First-principles data

## fluorinated monoclinic HfO2(001), with 7.6 bridging F per nm², then modified (added HF: 0.9 per nm²), recoil ejection of H from the surface, kick along the outward normal to the H atom, which has 1 H-O bond to the surface and lies 0.04 Å below the highest atom, 1.06 nm² cell at 0 K
r²SCAN molecular dynamics results
remark: not checked against measurements; from the kinematics of one elastic head-on hit from behind, so not a sputtering threshold
incident He ion energy E_i at which T_max reaches the recoil threshold: 8.61 eV
incident Ne ion energy E_i at which T_max reaches the recoil threshold: 30.5 eV
incident Ar ion energy E_i at which T_max reaches the recoil threshold: 57.6 eV
incident Kr ion energy E_i at which T_max reaches the recoil threshold: 118 eV
incident Xe ion energy E_i at which T_max reaches the recoil threshold: 183 eV
electron beam energy at the knock-on threshold: 2.54 keV

## gaseous CrOF4, name: tetrafluorooxochromium
binary-encounter-Bethe (BEB) theory on Hartree-Fock orbitals with an ωB97M-V threshold results
remark: not checked against measurements; its ionization threshold is unsure
total electron impact ionisation cross-section at 15 eV: 0.0155 Å²
total electron impact ionisation cross-section at 20 eV: 0.393 Å²
total electron impact ionisation cross-section at 30 eV: 2.55 Å²

## SiHI2 adsorbed on the Ni/Si-terminated (111) surface of NiSi precovered with 1.9 Me-amd per nm², 1.54 nm² cell, Me-amd: N,N'-dimethylacetamidinate
r²SCAN+rVV10//rev-vdW-DF2 results
remark: the same calculation in rev-vdW-DF2 missed its lab check on clean surfaces; the layer rearranges into a higher form than its reference, and a lower one may exist; the search may have missed a lower arrangement of the layer
formation energy relative to HI(g), SiH4(g) and H2(g): -2.74 eV

## amorphous In-Ga oxide (In:Ga = 1:2), O atom (neighbours Ga at 1.84 Å (which has 4 O), Ga at 1.90 Å (4 O), Ga at 1.93 Å (4 O); 3.87 Å from the defect) at an O vacancy (charge +2; the missing O was bonded to 2 In and 1 Ga; nearest metals Ga at 2.2 Å, In at 2.5 Å, Ga at 2.5 Å, In at 2.9 Å and In at 3.5 Å)
LAK ΔSCF on r²SCAN geometries results
remark: not checked against measurements; a learned potential made the glass; without the cell's charged background, about 0.2 eV higher per unit of positive charge
ΔE_B(O 1s) with respect to the pristine-film O average: 0.66 eV

## 1,3-cyclohexadiene on C6H6-precovered Mo(110), 1.7 C6H6 per nm², 1.75 nm² cell, chd: 1,3-cyclohexadiene
rev-vdW-DF2 results
q_Bader(ads): -1.10 e
adsorbate-induced work function change: -0.26 eV
harmonic ν_max of the adsorbate: 2951 1/cm

## a single Ni adatom at a close-packed step of Cu(100)
transition-state theory on PBEsol with r²SCAN+rVV10's prefactor results
remark: the same calculation in r2SCAN+rVV10 missed its lab check on barriers
hopping rate per path for step descent at 25 °C: 3.6e-10 s⁻¹
hopping rate per path for step descent at 100 °C: 1e-05 s⁻¹
hopping rate per path for step descent at 250 °C: 1.2 s⁻¹
hopping rate per path for step descent at 400 °C: 760 s⁻¹

## GaSb, antimony antisite on the gallium site (SbGa), in its lowest form at each charge
r²SCAN results
remark: not checked against measurements
(2+/+) CTL above the VBM: 0.11 eV
d(E_T − E_V)/dp, +2/+1 level: 5 meV/GPa
∂(E_CBM − ε(+2/+1))/∂P: 136 meV/GPa

## interstitial O near the interfaces of the HfO2/SiO2/Si(001) structure, 0.6 Å into the Si from interface 1, the upper (001) face of Si against SiO2, bonded to 2 Si at charge 0, bonded to 2 Si at charge -2
HSE results
remark: one site in one model; one charge is only metastable; its rebonding leaves an atom further out short of a bond; the defect moves or rebonds away from this site; not converged with the cell's size; its depth differs with its charge; this method missed its lab check; includes rebonding
vertical CTL (-1 → 0) referenced to the Si VBM: 0.57 eV
Franck-Condon relaxation energy in charge state 0 after the vertical transition from -1: 3.00 eV
configuration coordinate displacement ΔQ for the 0/-1 transition: 13.6 amu^½ Å